Calculated properties

PBE run on monoclinic La2Mn3Si2 (lanthanum manganese silicide) (space group P21/c, no. 14) finished: formation energy from the elements = -0.27 eV atom⁻¹
r2SCAN run on monoclinic W2Hf2SeSTe6 (space group Pm, no. 6) (remark: doubtful: it includes the strain energy of another functional's geometry) finished: formation energy from the elements = -0.54 eV atom⁻¹
PBEsol run on NiPt3Si4 (space group I4mm) (remark: doubtful: it includes the strain energy of another functional's geometry) finished: formation energy from the elements = -0.59 eV atom⁻¹
MACE-MPA-0 (machine-learned potential) run on Pt3Ge3BC (space group Amm2) finished: formation energy from the elements = 0.34 eV atom⁻¹
PBE run on rhombohedral SnZnO2 (tin zinc oxide) (space group R3m, no. 160) (remark: doubtful: it includes the strain energy of another functional's geometry) finished: formation energy from the elements = -1.06 eV atom⁻¹
PBE run on Ni7Zn5B3 (space group Pmma) finished: formation energy from the elements = -0.23 eV atom⁻¹
optB88-vdW run on Zr8CN7 (space group C2/m) (remark: doubtful: it includes the strain energy of another functional's geometry) finished: formation energy from the elements = -1.92 eV atom⁻¹
PBEsol run on Fe2NiPdB4 (space group Pm) finished: formation energy from the elements = -0.29 eV atom⁻¹
MACE-MPA-0 (machine-learned potential) run on Na4OsN2S (space group P4/mmm) finished: formation energy from the elements = -0.32 eV atom⁻¹
PBE run on orthorhombic KYGa2Sb2 (potassium yttrium gallium antimonide) (space group Pmm2, no. 25) finished: formation energy from the elements = -0.37 eV atom⁻¹
PBE+D3(BJ) run on CuGaI4 (space group P2/m) finished: formation energy from the elements = -0.56 eV atom⁻¹
PBE run on orthorhombic ordered GeS0.5Se0.5 (space group Pmm2, no. 25) finished: formation energy from the elements = -0.21 eV atom⁻¹
LDA run on hexagonal ordered AlSe0.5S0.5 (space group P-6m2, no. 187) (remark: doubtful: it includes the strain energy of another functional's geometry) finished: formation energy from the elements = -0.81 eV atom⁻¹
PBE run on tetragonal Ba2NbSnSe6 (barium niobium tin selenide) (space group P4/mmm, no. 123) finished: formation energy from the elements = -1.02 eV atom⁻¹
PBEsol run on trigonal IrOTe (space group P3m1, no. 156) finished: formation energy from the elements = -0.01 eV atom⁻¹
r2SCAN run on cubic LiOsSi2O6 (space group Fm-3m, no. 225) finished: formation energy from the elements = -0.67 eV atom⁻¹
SCAN run on orthorhombic Si5C7 (space group Amm2, no. 38) (remark: doubtful: it includes the strain energy of another functional's geometry) finished: formation energy from the elements = 0.84 eV atom⁻¹
SevenNet-l3i5 (machine-learned potential) run on ordered W0.5Mo0.5Te2, 2D slab finished: formation energy from the elements = -0.22 eV atom⁻¹
r2SCAN run on tetragonal PbSrTi2O6 (lead strontium titanium oxide) (space group I-42m, no. 121) finished: formation energy from the elements = -2.99 eV atom⁻¹
PBEsol run on ZrTiSi2 (space group Pmmn) finished: formation energy from the elements = -0.64 eV atom⁻¹
SCAN run on Cd3BeS2Se2 (space group P3m1) (remark: doubtful: it includes the strain energy of another functional's geometry) finished: formation energy from the elements = -0.74 eV atom⁻¹
PBEsol run on trigonal MoWCO (space group P3m1, no. 156) finished: formation energy from the elements = -0.31 eV atom⁻¹
PBEsol run on tetragonal LiLaSn2O6 (lithium lanthanum tin oxide) (space group P4/mmm, no. 123) finished: formation energy from the elements = -2.17 eV atom⁻¹
vdW-DF-cx run on tetragonal BiLiOS (space group P4/nmm, no. 129) finished: formation energy from the elements = -1.26 eV atom⁻¹